Computed values

With r2SCAN+rVV10, we obtain for amorphous Hf86Zr14 oxynitride with 22% N (remark: a learned potential made the glass) a density of 9.252 g/cm³, a Young's modulus of 165 GPa, a mean coordination of the cations of 6.22, a mean bond length of 2.126 Å and a formation energy of -3.25 eV/atom.